Simulation summary

Task: estimate the SevenNet-0 (machine-learned potential) result for AgAl₂Cu (P3m1) (remark: without LO-TO splitting).
Answer: ω_max(Γ) 369 cm^-1

Q: What does PET-MAD-S 1.6 (machine-learned potential) give for Ca₃I₃P (Pm3̄m)?
A: The polycrystalline shear modulus in the Voigt-Reuss-Hill approximation is 22.05 GPa, the Hill-averaged Young's modulus is 54.09 GPa, the C11 is 77.56 GPa, the C12 is 10.65 GPa, the C44 is 16.58 GPa and the Hill-averaged Poisson ratio is 0.227.

Task: estimate the PBEsol result for MnSe₂Zn (P3̄m1).
Answer: calculated energy gap 0.00 eV

Task: estimate the PET-OMAD-S (machine-learned potential) result for InGa2Al2Sb5 (Cm) (+0.8% biaxial strain in the (010) plane).
Answer: volume 30.2 Å^3/atom